Calculated properties

According to PBEsol+DMFT, a W$_\text{Ti}$ center in epsilon-Ti$_{2}$N (1 out of 16) has a maximum long-time d-shell magnetic moment in the paramagnetic phase of 0.102 Bohr magnetons and a max. d-shell μ$_{inst}$ of 1.560 Bohr magnetons.
At the SevenNet-l3i5 (machine-learned potential) level, a C$_\text{O}$ center (6-fold site) in BaZrO$_{3}$ (I4/mcm) (1 out of 24) shows a substitutional energy of 8.25 eV.
According to HSE12s, the InAl$_{4}$As$_{3}$Sb$_{2}$(010) surface (Imm2) (8.4-Å-thick slab) (remark: doubtful: it includes the strain energy of another functional's geometry) has a surface formation energy of 0.67 J m⁻².
At the PET-MAD-S 1.6 (machine-learned potential) level, a neutral Cu interstitial in In4Al4As3Sb5 (Cm) (32-atom cell, from the pure elements) shows an energy of formation of 1.07 eV.
At the DFT (LDA) level, a Mo$_\text{Sn}$ center in stannite Cu$_{2}$ZnSnSe$_{4}$ (1 out of 5) shows a calculated energy gap between occupied and unoccupied states of 0.000 eV.
At the DFT-HSE06 level, the HfTiNbSn(110) surface (P4mm) (9.9-Å-thick slab) (remark: doubtful: it includes the strain energy of another functional's geometry) shows a surface formation energy of 1.70 J m⁻².
At the DFT-r2SCAN level, a C$_\text{N}$ center (next to 1 Hf and 5 Ti) in ordered Hf$_{0.5}$Ti$_{2.5}$N$_{2}$ (P$\bar{1}$) (1 out of 12) shows an a-axis lattice constant of 3.062 angstrom, a b of 6.135 angstrom, a c of 6.703 angstrom, an average nearest-neighbor distance at the 6-coordinate dopant site of 2.117 angstrom and a lattice volume change on a per-atom basis of 0.521 %.
At the MACE-MPA-0 (machine-learned potential) level, Ti$_{2}$Pt$_{2}$SeS$_{3}$Te$_{4}$ (P1) (remark: doubtful: it includes the strain energy of another functional's geometry) shows an E$_{f}$ of -0.68 eV/atom.
According to HSE12s, the (001) surface of SrSeO4 (P21/c) (3.5 Å film) has a calculated minimum direct band gap of 6.344 eV.
At the SG4 level, the InAl$_{2}$NP$_{2}$(100) surface (Imm2) (7.5-Å-thick slab) shows a calculated E$_{g}$ of 1.62 eV.
At the AM05 level, the (100) surface of Ba3Pd7In2 (C2/m) (9.4 Å film) (remark: doubtful: it includes the strain energy of another functional's geometry) shows a surface formation energy of 0.95 J m⁻².
At the DFT-PBEsol level, the SrRuP(100) surface (P4/nmm) (4.0-Å-thick slab) shows a work function Φ of 3.63 eV.
According to DFT-PBEsol, Sr2Ni4MgZn5 (Cmmm) has a N(E) within ~0.4 eV of E$_{F}$ of 0.511 states/eV per atom, a Hill shear modulus of 39.55 GPa, an E$_{Hill}$ of 102.3 GPa, a highest zone-center phonon frequency of the computed cell of 323.4 cm^-1, an enthalpy of mixing ΔH$_{mix}$ from the P6/mmm end members SrNi$_{2}$Zn$_{3}$ and SrNi$_{2}$Mg$_{3}$ of -2.332 meV/atom and a Poisson's ratio (Hill) of 0.294.
According to DFT-r2SCAN, a Si$_\text{As}$ center (site 1 of 2) in Zn$_{2}$Sn$_{2}$NAs$_{3}$ (C2) (1 out of 12) has an a-axis lattice constant of 12.25 angstrom, a b of 5.648 angstrom, a c of 5.569 angstrom, an average nearest-neighbor distance at the 4-coordinate dopant site of 2.553 angstrom and a lattice volume change on a per-atom basis of -0.235 %.
According to vdW-DF2, VMo$_{7}$ (R$\bar{3}$m) has a N(E) within ~0.4 eV of E$_{F}$ of 0.605 states/eV per atom.
At the DFT (LDA) level, a neutral F vacancy (4-fold site) in AgNi2GaF8 (Cmmm) (24-atom cell) shows a total magnetic moment per cell of 7 Bohr magnetons and a maximum local spin moment of 1.623 Bohr magnetons.